Calculated properties

DFT (r2SCAN) predicts that an O atom (bonded to 1 Ga and 2 Zn; 3.76 Å from the defect) at an O vacancy (charge 0; the missing O was bonded to 3 In and 1 Ga; nearest metals In at 1.8 Å, In at 2.0 Å, In at 2.2 Å, Ga at 2.4 Å and Ga at 3.3 Å) in InGaZnO4 in the amorphous state (remark: not checked against measurements; a learned potential made the glass; with the core hole its sign may differ) has an initial-state O 1s binding-energy shift (relative to its element's mean in the defect-free film) of -0.77 eV and an initial-state O 1s binding-energy shift (relative to the same atom without the defect) of -0.03 eV.